Calculated properties

formula; symmetry; functional; result; lab value
RhPt2; I4/mmm, no. 139; r2SCAN meta-GGA; "crystallographic density Dx 18.28 g/cm3; decomposition energy (negative if stable) -4 meV/atom; cohesive energy (E_coh) 5.63 eV per atom; Fermi-level density of states 1.03 per eV per atom"; -
Sc5Si6; Cmmm; r2SCAN+rVV10; "crystallographic density Dx 3.36 g/cm3; decomposition energy (negative if stable) 27 meV/atom; cohesive energy (E_coh) 5.33 eV per atom; Fermi-level density of states 0.37 per eV per atom"; -
Y2O2Te (yttrium oxytelluride); I4/mmm, no. 139; r2SCAN+rVV10; "crystallographic density Dx 5.91 g/cm3; decomposition energy (negative if stable) -128 meV/atom; cohesive energy (E_coh) 6.68 eV per atom"; -
Be2SnSiP4; I-4; r2SCAN meta-GGA; "crystallographic density Dx 3.29 g/cm3; decomposition energy (negative if stable) 18 meV/atom; cohesive energy (E_coh) 3.99 eV per atom"; -
Ca3La3Pt4; R-3; r2SCAN+rVV10; "crystallographic density Dx 8.33 g/cm3; decomposition energy (negative if stable) 28 meV/atom; cohesive energy (E_coh) 5.34 eV per atom; Fermi-level density of states 0.68 per eV per atom"; -
La3NiSi3; Imm2, no. 44; r2SCAN meta-GGA; "crystallographic density Dx 5.63 g/cm3; decomposition energy (negative if stable) 27 meV/atom; cohesive energy (E_coh) 5.12 eV per atom; Fermi-level density of states 0.63 per eV per atom"; -
CdGaSnSb3; Imm2, no. 44; r2SCAN+rVV10; "crystallographic density Dx 5.68 g/cm3; decomposition energy (negative if stable) 47 meV/atom; cohesive energy (E_coh) 2.76 eV per atom; Fermi-level density of states 0.03 per eV per atom"; -
CaY2Te4; C2/m, no. 12; r2SCAN+rVV10; "crystallographic density Dx 5.02 g/cm3; decomposition energy (negative if stable) 3 meV/atom; cohesive energy (E_coh) 4.74 eV per atom"; -
Mn3ZnC; Pm-3m, no. 221; r2SCAN meta-GGA; "crystallographic density Dx 6.41 g/cm3; decomposition energy (negative if stable) -27 meV/atom; cohesive energy (E_coh) 3.87 eV per atom; Fermi-level density of states 0.38 per eV per atom"; -
ScHfOs2; Fm-3m, no. 225; r2SCAN meta-GGA; "crystallographic density Dx 15.02 g/cm3; decomposition energy (negative if stable) 11 meV/atom; cohesive energy (E_coh) 7.27 eV per atom; Fermi-level density of states 0.58 per eV per atom"; -
Pr2Pd21P6; Fm-3m, no. 225; r2SCAN meta-GGA; "crystallographic density Dx 9.94 g/cm3; decomposition energy (negative if stable) -32 meV/atom; Fermi-level density of states 0.28 per eV per atom"; -
KNaCdP2O7; P21/c; r2SCAN meta-GGA; "crystallographic density Dx 3.25 g/cm3; decomposition energy (negative if stable) 23 meV/atom; cohesive energy (E_coh) 4.76 eV per atom"; -
Zn2AuAlS4; I-42m, no. 121; r2SCAN+rVV10; "crystallographic density Dx 5.03 g/cm3; decomposition energy (negative if stable) 77 meV/atom; cohesive energy (E_coh) 3.72 eV per atom"; -
SrCu2Al3; P6/mmm, no. 191; r2SCAN+rVV10; "crystallographic density Dx 4.61 g/cm3; decomposition energy (negative if stable) 19 meV/atom; cohesive energy (E_coh) 3.89 eV per atom; Fermi-level density of states 0.26 per eV per atom"; -
Ga15CrSi16O48; Cm, no. 8; r2SCAN meta-GGA; "crystallographic density Dx 4.20 g/cm3; decomposition energy (negative if stable) 90 meV/atom; cohesive energy (E_coh) 5.65 eV per atom"; -
Ti9O17; P-1, no. 2; r2SCAN meta-GGA; "crystallographic density Dx 4.27 g/cm3; decomposition energy (negative if stable) 4 meV/atom; cohesive energy (E_coh) 6.78 eV per atom; Fermi-level density of states 0.24 per eV per atom"; -
GdMn2Ge2; I4/mmm, no. 139; r2SCAN meta-GGA; "crystallographic density Dx 7.46 g/cm3; decomposition energy (negative if stable) -74 meV/atom; cohesive energy (E_coh) 4.22 eV per atom; Fermi-level density of states 0.51 per eV per atom"; -
Ca3Pt2Ga2; Pbcm, no. 57; r2SCAN meta-GGA; "crystallographic density Dx 6.91 g/cm3; decomposition energy (negative if stable) -32 meV/atom; cohesive energy (E_coh) 4.26 eV per atom; Fermi-level density of states 0.37 per eV per atom"; -
Fe3Ga4Si; P-1, no. 2; r2SCAN meta-GGA; "crystallographic density Dx 7.27 g/cm3; decomposition energy (negative if stable) 128 meV/atom; cohesive energy (E_coh) 3.77 eV per atom; Fermi-level density of states 0.39 per eV per atom"; -
Y4IrCu3; Im-3m, no. 229; r2SCAN meta-GGA; "crystallographic density Dx 7.50 g/cm3; decomposition energy (negative if stable) 32 meV/atom; cohesive energy (E_coh) 4.82 eV per atom; Fermi-level density of states 0.68 per eV per atom"; -
GaAl53N54; R3; r2SCAN meta-GGA; "crystallographic density Dx 3.33 g/cm3; decomposition energy (negative if stable) 1 meV/atom; cohesive energy (E_coh) 5.80 eV per atom"; -
Sm16Zn7GaSb32; I-42m; r2SCAN+rVV10; "crystallographic density Dx 7.57 g/cm3; decomposition energy (negative if stable) 5 meV/atom; Fermi-level density of states 0.30 per eV per atom"; -
half-Heusler LiMgSb; -; r2SCAN+rVV10; "crystallographic density Dx 3.52 g/cm3; decomposition energy (negative if stable) -87 meV/atom; cohesive energy (E_coh) 2.76 eV per atom"; -
T′-La2PdO4; -; r2SCAN+rVV10; "crystallographic density Dx 7.24 g/cm3; decomposition energy (negative if stable) 42 meV/atom; cohesive energy (E_coh) 6.34 eV per atom; Fermi-level density of states 0.38 per eV per atom"; density = 7.177 g/cm³ (powder, X-ray)
Ca2MgIn8; P4/mmm, no. 123; r2SCAN meta-GGA; "crystallographic density Dx 5.91 g/cm3; decomposition energy (negative if stable) 51 meV/atom; cohesive energy (E_coh) 2.58 eV per atom; Fermi-level density of states 0.43 per eV per atom"; -
Cd3In2S6; P3m1, no. 156; r2SCAN+rVV10; "crystallographic density Dx 4.70 g/cm3; decomposition energy (negative if stable) 87 meV/atom; cohesive energy (E_coh) 3.24 eV per atom"; -
CuPd5Te8; F-43m, no. 216; r2SCAN meta-GGA; "crystallographic density Dx 7.60 g/cm3; decomposition energy (negative if stable) 29 meV/atom; cohesive energy (E_coh) 3.33 eV per atom; Fermi-level density of states 0.61 per eV per atom"; -
Na2Au3Bi5; Cmc21; r2SCAN+rVV10; "crystallographic density Dx 10.64 g/cm3; decomposition energy (negative if stable) 57 meV/atom; cohesive energy (E_coh) 2.78 eV per atom; Fermi-level density of states 0.32 per eV per atom"; -
Ba2AuZn3; Fmmm; r2SCAN meta-GGA; "crystallographic density Dx 6.60 g/cm3; decomposition energy (negative if stable) 32 meV/atom; cohesive energy (E_coh) 2.37 eV per atom; Fermi-level density of states 0.56 per eV per atom"; -
ordered Mn3Ge0.5Si0.5; C2/m, no. 12; r2SCAN meta-GGA; "crystallographic density Dx 6.75 g/cm3; decomposition energy (negative if stable) 42 meV/atom; cohesive energy (E_coh) 3.67 eV per atom; Fermi-level density of states 0.61 per eV per atom"; -
CdSiAsP; I212121, no. 24; r2SCAN meta-GGA; "crystallographic density Dx 4.55 g/cm3; decomposition energy (negative if stable) 6 meV/atom; cohesive energy (E_coh) 3.24 eV per atom"; -
Hf15SiO32; P1, no. 1; r2SCAN meta-GGA; "crystallographic density Dx 9.74 g/cm3; decomposition energy (negative if stable) 52 meV/atom; cohesive energy (E_coh) 7.69 eV per atom"; -